Calculations on WMo3SSe7 in #156 (at 4.5 GPa) with GFN1-xTB (tight binding) yield a volume per atom of 18.0 A^3/atom.